DFT results

compound, system, method, remark, quadrupole coupling C_Q of ¹⁷O [MHz]
low-density amorphous structure of InGaZnO4 at 5.24 grams per cubic centimetre, "O atom (bonded to 1 In and 2 Ga; 3.33 Å from the defect) at interstitial H (charge +1; as a hydroxyl; nearest metals Ga at 2.5 Å, Zn at 2.5 Å, Zn at 2.9 Å, In at 3.1 Å and In at 3.4 Å)", HSE06 on r2SCAN geometries, such values missed their lab check; a learned potential made the glass, 5.27